Simulation summary

WGeSi (space group Cmcm, no. 63); rSCAN (remark: doubtful: it includes the strain energy of another functional's geometry); enthalpy of formation: -0.06 eV per atom